Simulation summary

| crystal | system | functional | remark | change in the mean binding-energy difference O 1s less In 3d (relative to crystalline In2O3) [eV] | change in the mean binding-energy difference O 1s less Ga 2p (relative to crystalline β-Ga2O3) [eV] |
|---|---|---|---|---|---|
| amorphous indium gallium oxide with an atomic In:Ga ratio of 1:2 | defect-free, quenched sample 4 | r2SCAN ΔSCF | such values missed their lab check; a learned potential made the glass | 0.13 | -0.31 |